Q: What does BLYP+SOC give for NbZrS3Te in P3m1, trigonal?
A: The DOS within ~0.2 eV of EF is 0.584 states/eV per atom.

Task: estimate the DFT-LDA result for Ca2CoO3 in Immm, orthorhombic.
Answer: DOS within ~0.2 eV of EF 0.590 states/eV per atom, degree of spin polarisation around EF -73.52 % and largest atomic spin magnetic moment 1.157 Bohr magnetons

Task: estimate the MS0 result for Ru3Zn2Si in Cmmm (on the lattice of Ru3Al2Si).
Answer: DOS within ~0.2 eV of EF 0.949 states/eV per atom

Task: estimate the DFT (r2SCAN) result for BaCu2InS4 in I-42m, tetragonal.
Answer: DOS within ~0.2 eV of EF 0.417 states/eV per atom

Q: What does DFT (PBEsol) give for Ta2Mo3VC3 in P3m1 (on the lattice of Ta2Nb3VC3)?
A: The DOS within ~0.2 eV of EF is 0.489 states/eV per atom.

Q: What does DFT (PBEsol) give for Al2NiSi in P6_3/mmc, hexagonal?
A: The DOS within ~0.2 eV of EF is 0.482 states/eV per atom.

Q: What does PBEsol+SOC give for TiZrIn in I4mm, tetragonal (constrained to the ScZrIn lattice)?
A: The DOS within ~0.2 eV of EF is 0.825 states/eV per atom and the mean Fermi speed is 3.016 10⁵ m/s.

Q: What does vdW-DF give for δ-AuSn?
A: The DOS within ~0.2 eV of EF is 0.379 states/eV per atom and the mean Fermi speed is 10.75 10⁵ m/s.

Q: What does WC give for NbW2Au3 in P4/mmm?
A: The DOS within ~0.2 eV of EF is 0.815 states/eV per atom.

Task: estimate the r2SCAN+SOC result for Zr4CdGa in I422, tetragonal (-1% [110] uniaxial strain).
Answer: DOS within ~0.2 eV of EF 1.072 states/eV per atom, energy difference ΔE with respect to the unstrained lattice 0.686 meV per atom and longitudinal stress in uniaxial tension (+) or compression (−) -0.844 GPa

Task: estimate the hybrid DFT (HSE06) result for Heusler Fe2MnGa (remark: not the ground state).
Answer: DOS within ~0.2 eV of EF 0.613 states/eV per atom, degree of spin polarisation around EF -64.88 % and largest atomic spin magnetic moment 4.042 Bohr magnetons

Q: What does DFT-LDA give for BaIrRhC2 in I-4m2?
A: The DOS within ~0.2 eV of EF is 0.205 states/eV per atom.

Task: estimate the rSCAN result for Sb4AlNAs4 in I-4, tetragonal (+1% strain along [110], no Poisson relaxation).
Answer: DOS within ~0.2 eV of EF 0.075 states/eV per atom

Q: What does DFT (r2SCAN) give for Y2AsTe in R3m, rhombohedral?
A: The DOS within ~0.2 eV of EF is 0.502 states/eV per atom, the mean Fermi speed is 3.901 10⁵ m/s, the Drude ħω_p (rms average over x, y and z) is 2.945 eV, the in-plane Drude plasma frequency is 3.491 eV, the unscreened plasma frequency along c is 1.279 eV and the product of resistivity and electron mean free path, averaged over directions is 24.49 10⁻¹⁶ Ω m².

Q: What does DFT (PBEsol) give for CaPtGe in Imm2?
A: The DOS within ~0.2 eV of EF is 0.368 states/eV per atom, the isotropic shear modulus μ (Hill approximation) is 42.86 GPa, the polycrystalline Young's modulus (Hill) is 112.4 GPa, the Poisson's ratio νH in the Hill approximation is 0.311, the longitudinal acoustic velocity (polycrystalline average) is 4.211 km/s and the transverse wave speed cT in a polycrystalline solid is 2.206 km/s.

Task: estimate the MN15-L result for NiSn4 in I4/mmm, tetragonal (+1.2% isotropic strain within the (001) plane).
Answer: DOS within ~0.2 eV of EF 0.494 states/eV per atom

Q: What does DFT-LDA give for LaNiSn in P6_3/mmc, hexagonal?
A: The DOS within ~0.2 eV of EF is 1.093 states/eV per atom.

Q: What does hybrid DFT (HSE06) give for Ta6NiPt3 in Amm2, orthorhombic ((100) biaxial strain, ε∥ = +1.5%, ε⊥ = 0)?
A: The DOS within ~0.2 eV of EF is 0.626 states/eV per atom, the energy difference ΔE with respect to the unstrained lattice is 12.00 meV per atom and the half-trace of the in-plane stress tensor (compression negative) is 7.491 GPa.

Q: What does SCAN give for ordered MgHf0.5Zr0.5Au2 in P4/mmm, tetragonal?
A: The DOS within ~0.2 eV of EF is 0.464 states/eV per atom.

Task: estimate the optPBE-vdW result for ZnSc4C2S in P-6m2.
Answer: DOS within ~0.2 eV of EF 0.795 states/eV per atom

Task: estimate the HISS result for MgLaZn2Cd in I-4m2, tetragonal (constrained to the MgLaZn2In lattice).
Answer: DOS within ~0.2 eV of EF 0.700 states/eV per atom

Task: estimate the vdW-DF result for TiTaW6 in Amm2, orthorhombic.
Answer: DOS within ~0.2 eV of EF 0.567 states/eV per atom

Q: What does MS2 give for NiCuIn in F-43m, cubic?
A: The DOS within ~0.2 eV of EF is 0.519 states/eV per atom and the mean Fermi speed is 7.376 10⁵ m/s.

Task: estimate the DFT (r2SCAN) result for Cu in R-3m.
Answer: DOS within ~0.2 eV of EF 0.289 states/eV per atom, mean Fermi speed 10.64 10⁵ m/s, Drude ħω_p (rms average over x, y and z) 8.879 eV, in-plane Drude plasma frequency 8.836 eV, unscreened plasma frequency along c 8.963 eV and product of resistivity and electron mean free path, averaged over directions 6.854 10⁻¹⁶ Ω m²
When Cu (Fm-3m) is measured, the plasma energy is 9 eV (approximate, Drude plasma energy) and the plasma energy is 8.88 eV (Drude fit to measured dielectric function). When Cu (phase not stated) is measured, the plasma energy is 8.8 eV (Drude, interband term separate).